Simulation summary

| compound | system | functional | remark | result |
|---|---|---|---|---|
| CH₃CH(CH₃)NC(CH₃)NC(CH₃)CH₃ on Al-terminated NiAl(100) | - | RPBE//rev-vdW-DF2 | the same calculation in rev-vdW-DF2 missed its lab check | adsorption energy (negative if bound) -1.77 eV; formation energy (against CH4(g), NH3(g) and H2(g)) 7.54 eV |
| C2H6 adsorbed on chlorinated monoclinic HfO2(-111), with 2.3 terminal Cl and 6.9 bridging Cl per nm² | coverage 0.76 per nm², intact | RPBE-D3//r2SCAN+rVV10 | not checked against measurements | adsorption energy (negative if bound) -0.25 eV |
| PtCl2(CO)2 adsorbed on Si-terminated PtSi(011) (axes b < a < c) precovered with 17.7 Pt per nm² | 1.58 nm² cell | RPBE//rev-vdW-DF2 | the same calculation in rev-vdW-DF2 missed its lab check on clean surfaces; the surface itself rearranges; an adsorbed state may be short-lived | adsorption energy (negative if bound) -1.17 eV |
| iodine atom on rhodium (111) at a Me-amd precoverage of 2.5 per nm² | 1.57 nm² cell, Me-amd: N,N'-dimethylacetamidinate | RPBE//rev-vdW-DF2 | the same calculation in rev-vdW-DF2 missed its lab check on clean surfaces | adsorption energy (negative if bound) -2.46 eV |